## BaCa2Bi3 (space group Cmcm)
rev-vdW-DF2 results
V/N: 37.6 A^3/atom

## MgHg3As16 (space group P1), temperature: 600, bands: hse06, carriers: holes, doping: 19
strained cells' stresses (r2SCAN) results
longitudinal elastic modulus (AMSET input): 61 GPa

## Cr3Si-type Nb₃Si
r2SCAN, intrinsic part, bands filled at 300 K results
spin-Hall conductivity (SHC) at the r²SCAN level: -814 ħ/e S/cm
r2SCAN spin Hall conductivity with spin polarization parallel to the spin current: 0 ħ/e S/cm

## KSb (space group Pnma, no. 62)
r2SCAN results
bulk modulus B: 16 GPa